DFT results

Crystal; Method; Remark; Result
individual Au adatom at the Os(0001) B-step with triangular microfacets; transition-state theory on r2SCAN+rVV10; this method missed its lab check on barriers; "rate per path of descending the step by a hop (25 °C) 4.8e+06 s⁻¹; rate per path of descending the step by a hop (100 °C) 5.6e+07 s⁻¹; rate per path of descending the step by a hop (250 °C) 9.3e+08 s⁻¹; rate per path of descending the step by a hop (400 °C) 4.4e+09 s⁻¹"
a single Al adatom at a B step (with a triangular microfacet), with Ge in every second site of its edge, of Al(111); transition-state theory on RPBE with r2SCAN+rVV10's prefactor; "the same calculation in r2SCAN+rVV10 missed its lab check on barriers; the adatom is metastable, as it's lower once it enters or rearranges the surface; the added element's arrangement is assumed"; "rate per path of descending the step by a hop (25 °C) 4.8e+10 s⁻¹; rate per path of descending the step by a hop (100 °C) 1.1e+11 s⁻¹"
individual Mg adatom at the Ag(111) B-step with triangular microfacets; transition-state theory on PBEsol with r2SCAN+rVV10's prefactor; the same calculation in r2SCAN+rVV10 missed its lab check on barriers; "rate per path of descending the step by a hop (25 °C) 4e+06 s⁻¹; rate per path of descending the step by a hop (100 °C) 6e+07 s⁻¹; rate per path of descending the step by a hop (250 °C) 1.3e+09 s⁻¹; rate per path of descending the step by a hop (400 °C) 7.1e+09 s⁻¹"
a single In adatom at an A step (with a square microfacet) of Rh(111); transition-state theory on PBEsol; the same calculation in r2SCAN+rVV10 missed its lab check on barriers; "rate per path of descending the step by a hop (25 °C) 7.4e+06 s⁻¹; rate per path of descending the step by a hop (100 °C) 8.1e+07 s⁻¹; rate per path of descending the step by a hop (250 °C) 1.2e+09 s⁻¹; rate per path of descending the step by a hop (400 °C) 5.6e+09 s⁻¹"